compound  symmetry  functional  result
BaCoZnAs2  Imma  r2SCAN  shear modulus 27 GPa; Young's modulus 70 GPa
O5 Pd3 Sn1  P2/m, monoclinic  r²SCAN+rVV10  density 7.74 g/cm³; energy above competing phases 107 meV/atom; cohesive energy 4.40 eV/atom; states at Fermi level 0.09 per eV per atom